Re2Fe2TiSc in Imm2, #44
functional: HSE06
remark: doubtful
average DOS within approximately ±0.4 eV of the Fermi level: 0.376 states/eV per atom
spin polarization around the Fermi energy: 15.68 %
largest on-site spin moment: 3.050 μB